DFT results

* ScF$_3$(100) (6-fold coordinated site), reaction Sc* + 3 F* + 3 CH4(g) → Sc vacancy + Sc(CH3)3(g) + 3 HF(g) at a top Sc atom (originally bonded to 6 F), lateral cell area of 1.62 nm²: rev-vdW-DF2//r²SCAN+rVV10 (remark: r2SCAN+rVV10 missed its lab check on which materials etch; includes a rearrangement of the surface; the vacancy's form may be peculiar to r2SCAN+rVV10) ΔE$_{rxn}$ per atom removed (overall reaction) 12.35 eV
* am-Al$_2$O$_3$ with 7.2 F per nm² of surface, reaction Al* + 3 F* + SiI4(g) → Al vacancy + AlF2I(g) + SiFI3(g) at a top Al atom (originally bonded to 2 O and 2 F), lateral cell area of 1.11 nm²: r²SCAN+rVV10 (remark: this method missed its lab check on which materials etch; one patch of a glass that a learned potential made; the surface is metastable, as it has a lower form) ΔE$_{rxn}$ per atom removed (overall reaction) 3.07 eV
* β-ZrF$_4$(100) bearing one additional ZrF$_4$ unit, reaction Zr* + 4 F* + Si(CH3)3(OCH3)(g) → ZrF3(OCH3)(g) + SiF(CH3)3(g) at the added Zr atom (originally bonded to 6 F), lateral cell area of 1.54 nm²: HSE06-D3(BJ)//r²SCAN+rVV10 (remark: r2SCAN+rVV10 missed its lab check on which materials etch) ΔE$_{rxn}$ per atom removed (overall reaction) 1.45 eV
* β-Ga$_2$O$_3$(010) slab with a fluorinated surface holding 11.6 F per nm², reaction Ga* + 3 F* + Al(CH3)3(g) → Ga vacancy + GaF2(CH3)(g) + AlF(CH3)2(g) at a top Ga atom (originally bonded to 3 F and 2 O), lateral cell area of 1.37 nm²: ωB97M-V//r²SCAN+rVV10 (remark: r2SCAN+rVV10 missed its lab check on which materials etch; the surface is metastable, as it has a lower form) ΔE$_{rxn}$ per atom removed (overall reaction) 3.27 eV
* (100)-oriented LiF surface, reaction Li* + F* + 2 CO(g) → Li vacancy + LiF(CO)2(g) at a top Li atom (originally bonded to 5 F), lateral cell area of 1.18 nm²: RPBE//r²SCAN+rVV10 (remark: not checked against measurements) ΔE$_{rxn}$ per atom removed (overall reaction) 2.69 eV
* fluorinated rutile SnO2(110), with 9.3 F per nm², reaction Sn* + 4 F* + CH4(g) → Sn vacancy + SnF3(CH3)(g) + HF(g) at a top Sn atom (originally bonded to 5 O and 1 F), 1.29 nm² cell: rev-vdW-DF2//r²SCAN+rVV10 (remark: r2SCAN+rVV10 missed its lab check on which materials etch; sensitive to the slab's thickness) ΔE$_{rxn}$ per atom removed (overall reaction) 4.90 eV
* Mo bulk (space group Im-3m), etch reaction Mo(s) + HCOOH(g) → Mo(HCOO)(g) + 0.5 H2(g): rev-vdW-DF2//r²SCAN+rVV10 (remark: only r2SCAN+rVV10 has a lab check's verdict) ΔE$_{rxn}$ per atom removed (overall reaction) 5.61 eV
* alpha-AlF$_3$ (01$\bar{1}$2), 5-fold coordinated site, reaction Al* + 3 F* + 2 Sn(acac)2(g) → Al vacancy + AlF(acac)2(g) + 2 SnF(acac)(g) at a top Al atom (originally bonded to 5 F), lateral cell area of 1.92 nm²: rev-vdW-DF2//r²SCAN+rVV10 (remark: r2SCAN+rVV10 missed its lab check on which materials etch) ΔE$_{rxn}$ per atom removed (overall reaction) 3.37 eV
* solid NiCl$_2$ (space group R-3m), etch reaction NiCl2(s) + 2 iPrOH(g) → Ni(OiPr)2(g) + 2 HCl(g): ωB97M-V//r²SCAN+rVV10 (remark: only r2SCAN+rVV10 has a lab check's verdict) ΔE$_{rxn}$ per atom removed (overall reaction) 4.13 eV
* (100)-oriented HfF$_4$ surface, reaction Hf* + 4 F* + 3 SiI4(g) → Hf vacancy + HfFI3(g) + 3 SiFI3(g) at a top Hf atom (originally bonded to 6 F), lateral cell area of 1.52 nm²: RPBE//r²SCAN+rVV10 (remark: r2SCAN+rVV10 missed its lab check on which materials etch) ΔE$_{rxn}$ per atom removed (overall reaction) 0.45 eV
* CaF2(111), reaction Ca* + 2 F* + Hacac(g) → Ca vacancy + CaF(acac)(g) + HF(g) at a top Ca atom (originally bonded to 7 F), 1.52 nm² cell: RPBE//r²SCAN+rVV10 (remark: r2SCAN+rVV10 missed its lab check on which materials etch) ΔE$_{rxn}$ per atom removed (overall reaction) 4.28 eV
* chlorinated monoclinic HfO2(-111), with 9.2 Cl per nm², reaction Hf* + 4 Cl* + NMe3(g) → Hf vacancy + HfCl4(NMe3)(g) at a top Hf atom (originally bonded to 4 O and 3 Cl), 1.31 nm² cell: r²SCAN+rVV10 (remark: not checked against measurements; includes the strain of a crowded layer; may include a rearrangement of the surface) ΔE$_{rxn}$ per atom removed (overall reaction) 0.42 eV
* solid SnF$_4$ (space group I4/mmm), etch reaction SnF4(s) + H2(g) → SnHF3(g) + HF(g): HSE06-D3(BJ)//r²SCAN+rVV10 (remark: only r2SCAN+rVV10 has a lab check's verdict) ΔE$_{rxn}$ per atom removed (overall reaction) 1.68 eV
* fluorinated (111) facet of bixbyite In$_2$O$_3$ carrying 3.4 F per square nanometre, reaction In* + 3 F* + H2(g) → In vacancy + InHF2(g) + HF(g) at a top In atom (originally bonded to 3 O and 3 F), lateral cell area of 1.78 nm²: r²SCAN+rVV10 (remark: this method missed its lab check on which materials etch) ΔE$_{rxn}$ per atom removed (overall reaction) 6.73 eV
* fluorinated (111) facet of bixbyite Y$_2$O$_3$ carrying 3.1 F per square nanometre, reaction Y* + 3 F* + 2 Al(CH3)3(g) → Y vacancy + YF(CH3)2(g) + 2 AlF(CH3)2(g) at a top Y atom (originally bonded to 3 O and 3 F), lateral cell area of 1.94 nm²: RPBE//r²SCAN+rVV10 (remark: r2SCAN+rVV10 missed its lab check on which materials etch) ΔE$_{rxn}$ per atom removed (overall reaction) 7.31 eV
* GaF$_3$(01$\bar{1}$2) with a single extra GaF$_3$ formula unit, reaction Ga* + 3 F* + 3 Al(CH3)3(g) → Ga(CH3)3(g) + 3 AlF(CH3)2(g) at the added Ga atom (originally bonded to 6 F), lateral cell area of 2.01 nm²: HSE06-D3(BJ)//r²SCAN+rVV10 (remark: r2SCAN+rVV10 missed its lab check on which materials etch) ΔE$_{rxn}$ per atom removed (overall reaction) -0.94 eV